* Zn4Si3GeN8 in P1: LDA energy of mixing from ZnGeN2 and ZnSiN2 in the Pna21 structure 3.557 meV/atom